Simulation summary

SiSCl₂ (C2/m) | rVV10 | density of states within about 0.2 eV of the Fermi level: 0.228 states/eV per atom
vanadium ruthenium tantalum oxide VRu₂TaO₈ (Cmm2), in the unit cell of VNb₂TaO₈ | PBEsol | net magnetic moment: 0.04 μB per atom
palladium ruthenium silicide PdRuSi (P-62m), (0001) in-plane biaxial strain of -1% | MACE-MPA-0 (machine-learned potential) | energy relative to the unstrained cell: 1.551 meV/atom | mean in-plane stress, positive in tension: -1.860 GPa
RbAu₃PI (P3m1), +4.5% shear, axes [11-20] and [0001] | LDA (remark: doubtful: the gap is so narrow that the bands may be crossed or inverted) | computed smallest direct gap: 0.435 eV
ZrNb7 (P2/m), -0.75% biaxial strain in the (100) plane | PBEsol | volume: 17.9 Å³ per atom
ordered Sc₀.₄In₀.₄Al₀.₂N (R3m), uniaxially strained by -2.25% along [0001], zero transverse strain | PBEsol | computed band gap: 0.98 eV
lanthanum lutetium tantalum oxide LaLuTa₂O₈ (P2) | SCAN | mean electron effective mass: 1.83 electron masses
Al2AsSb (R3m) | PBE+D3 | bulk modulus: 59 GPa